First-principles data

## monoclinic Ba1 Ge2 Mg3 [C2/m]
r2SCAN results
Bader partial charge averaged over Ba sites: 1.20 e
Bader partial charge averaged over Mg sites: 1.41 e
Bader partial charge averaged over Ge sites: -2.72 e

## rutile tantalum dioxide [P4_2/mnm]
r2SCAN results
Bader partial charge averaged over Ta sites: 2.59 e
Bader partial charge averaged over O sites: -1.29 e

## tetragonal Cd2 S1 Se1 [P-4m2]
r2SCAN+rVV10 results
Bader partial charge averaged over Cd sites: 0.87 e
Bader partial charge averaged over Se sites: -0.82 e
Bader partial charge averaged over S sites: -0.93 e

## monoclinic C15H18O2S [P2_1]
r2SCAN+rVV10 results
Bader partial charge averaged over C sites: 0.05 e
Bader partial charge averaged over H sites: 0.08 e
Bader partial charge averaged over O sites: -1.15 e
Bader partial charge averaged over S sites: 0.11 e

## orthorhombic Co2 Pt1 Y6 [Immm]
r2SCAN results
Bader partial charge averaged over Y sites: 1.14 e
Bader partial charge averaged over Co sites: -1.96 e
Bader partial charge averaged over Pt sites: -2.94 e

## trigonal Eu1 Mg5 Sb4 [P-3m1]
r2SCAN+rVV10 results
Bader partial charge averaged over Eu sites: 1.35 e
Bader partial charge averaged over Mg sites: 1.57 e
Bader partial charge averaged over Sb sites: -2.29 e

## monoclinic C1 Co2 Si2 Y2 [C2/m]
r2SCAN results
Bader partial charge averaged over Y sites: 1.70 e
Bader partial charge averaged over Co sites: -0.36 e
Bader partial charge averaged over Si sites: -0.66 e
Bader partial charge averaged over C sites: -1.37 e

## orthorhombic Co3 Ir3 V2 [Pmmm]
r2SCAN results
Bader partial charge averaged over V sites: 1.28 e
Bader partial charge averaged over Co sites: 0.03 e
Bader partial charge averaged over Ir sites: -0.89 e

## BiHgSbS4 [C2/m]
r2SCAN+rVV10 results
Bader partial charge averaged over Bi sites: 1.35 e
Bader partial charge averaged over Hg sites: 0.58 e
Bader partial charge averaged over Sb sites: 1.30 e
Bader partial charge averaged over S sites: -0.81 e

## tetragonal Ag2 Mg6 Y1 [P4/mmm]
r2SCAN results
Bader partial charge averaged over Y sites: 1.69 e
Bader partial charge averaged over Mg sites: 0.56 e
Bader partial charge averaged over Ag sites: -2.54 e

## monoclinic F6 Na1 O2 Re2 [C2/m]
r2SCAN results
Bader partial charge averaged over Na sites: 0.92 e
Bader partial charge averaged over Re sites: 2.50 e
Bader partial charge averaged over O sites: -0.98 e
Bader partial charge averaged over F sites: -0.66 e

## orthorhombic Ba1 Li1 N3 Np1 [Cmcm]
r2SCAN results
Bader partial charge averaged over Li sites: 0.84 e
Bader partial charge averaged over Ba sites: 1.44 e
Bader partial charge averaged over Np sites: 2.24 e
Bader partial charge averaged over N sites: -1.51 e